| Crystal | Case | Theory | Remark | net growth per cycle (GPC) of Mo at 100 °C [atoms/nm²] |
|---|---|---|---|---|
| MoF5 + NH3 + H2 thermal ALD of Mo on an Mo(110) substrate, reactants dosed in the order listed | doses: 10 Pa for 2 s then 100 Pa for 10 s then 100 Pa for 10 s, with 5 s purges | a mean-field microkinetic model on r²SCAN+rVV10//rev-vdW-DF2 (worse than guessing on published processes) | this model missed its lab check; no growth of Mo, with solid MoN favoured; that may be false, as this functional puts deposition too far uphill | 0.00 |